[LAK on r2SCAN geometries] amorphous indium-gallium oxide (1:5 In:Ga), Ga atom (neighbours O at 1.88, 1.90, 1.98 and 2.01 Å; H at 1.67 Å; nearest metal Ga at 2.95 Å; 1.67 Å from the defect) at an O vacancy holding one H (charge -1; as H on metal; the missing O was bonded to 1 In and 3 Ga; nearest metals Ga at 1.5 Å, Ga at 2.1 Å, Ga at 2.1 Å, In at 2.3 Å and In at 3.5 Å) (remark: such values missed their lab check; a learned potential made the glass; metals trap two of the electrons, and in HSE06 such forms are almost never as stable as charge +1): gallium-71 quadrupolar coupling C_Q = 17.1 MHz, asymmetry parameter η of the electric field gradient tensor = 0.22
[r2SCAN+rVV10] freestanding Hf0.5Zr0.5O2 membrane with (-101) faces and 8 cation layers, derived from the monoclinic P21/c polymorph, alternately stacked hafnium and zirconium planes, uncoated (remark: not checked against measurements): average bond length in cation layer 1 from the surface (averaged over both surfaces) = 2.036 Å, average bond length in cation layer 2 from the surface (averaged over both surfaces) = 2.132 Å, average bond length in cation layer 3 from the surface (averaged over both surfaces) = 2.154 Å, average bond length in cation layer 4 from the surface (averaged over both surfaces) = 2.132 Å
[ωB97M-V//PBE0-D3(BJ)] gas-phase reaction Ir(acac)(CO)2 + H2 → IrH(CO)2 + Hacac, acac: acetylacetonato (remark: not checked against measurements): heat of reaction at 298 K (ΔH, negative if exothermic) = 183.9 kJ/mol, reaction free energy at 298 K and 1 bar = 155 kJ/mol, reaction free energy at 500 K and 1 bar = 135 kJ/mol, reaction free energy at 700 K and 1 bar = 116 kJ/mol
[ωB97X-D3(BJ)] gas-phase reaction CH3CH2SH + SiF(OSiH3)3 → HF + Si(OSiH3)3(SCH2CH3), second reactant: a molecular model of a fluoride; surface modeled: silica: ΔS_rxn at 298 K and 1 bar = -38.8 J/(mol K), ZPE contribution to the enthalpy of reaction = -0.4 kJ/mol